{"compound": "CrS", "space_group": "P6_3/mmc, No. 194", "method": "BEEF-vdW", "remark": "not the ground state", "net magnetization [Bohr magnetons per atom]": 1.85}
{"compound": "RbInW2O8", "space_group": "P-3m1", "method": "G0W0+BSE", "binding energy E_b of the lowest-energy direct exciton [eV]": 2.372, "optical gap (lowest bright exciton) [eV]": 4.675, "n_BSE(589 nm)": 1.744}
{"compound": "Zn4IrCu", "space_group": "I4/mmm, No. 139", "method": "HSE", "remark": "without LO-TO splitting", "highest phonon wavenumber at q = 0 (without LO–TO splitting) [1/cm]": 269}
{"compound": "CsMg4P2As", "space_group": "P4/mmm, No. 123", "method": "optB88-vdW", "formation energy [eV per atom]": -0.80}
{"compound": "NaLiZnSe2", "space_group": "P3m1, No. 156", "method": "GGA-PBEsol", "orientationally averaged effective hole mass (harmonic average) [m₀]": 0.445, "polycrystalline shear modulus in the Voigt-Reuss-Hill approximation [GPa]": 20.59, "modulus of elasticity (Hill average) [GPa]": 51.98, "elastic stiffness coefficient c11 [GPa]": 76.33, "elastic stiffness coefficient c12 [GPa]": 29.29}
{"compound": "CdHfO3", "space_group": "R-3, No. 148", "system": "lattice parameters set to MgHfO3 values", "method": "r²SCAN", "mean nearest-neighbor separation [Å]": 2.002, "average of the 6 shortest interatomic distances from the Cd site [Å]": 2.219}
{"compound": "Ta2AsP", "space_group": "Pmc2_1, No. 26", "method": "AM05", "cell volume per atom [Å^3/atom]": 16.4}
{"compound": "SnGeSi2O8", "space_group": "Cmm2, No. 35", "method": "PET-MAD-S 1.6 (machine-learned potential)", "remark": "without LO-TO splitting", "highest phonon wavenumber at q = 0 (without LO–TO splitting) [1/cm]": 891}
{"compound": "Ti2NbPd", "space_group": "Fm-3m, No. 225", "method": "AM05", "DOS within ~0.2 eV of E_F [states/eV per atom]": 1.039, "mean magnitude of the group velocity on the Fermi surface [10⁵ m/s]": 2.783}
{"compound": "Hg2WO4", "space_group": "C2/c, No. 15", "method": "DFT-LDA", "cell volume per atom [Å^3/atom]": 15.4}
{"compound": "CdPbSb2", "space_group": "I-42d, No. 122", "method": "GGA-PBEsol", "elastic stiffness coefficient c33 [GPa]": 52.34, "elastic stiffness coefficient c44 [GPa]": 18.61, "Poisson's ratio (Voigt–Reuss–Hill average)": 0.340, "longitudinal sound velocity v_l (polycrystalline) [km/s]": 2.981, "polycrystalline transverse sound velocity [km/s]": 1.469, "θ_D^el [K]": 149.0}
{"compound": "LaYPt2", "space_group": "Amm2, No. 38", "method": "r²SCAN", "ρ_calc [g/cm^3]": 10.83, "mean nearest-neighbor separation [Å]": 2.956, "cell parameter a [Å]": 4.524, "cell length b [Å]": 3.879, "c-axis lattice parameter [Å]": 10.80, "average of the 9 shortest interatomic distances from the Pt site [Å]": 3.024}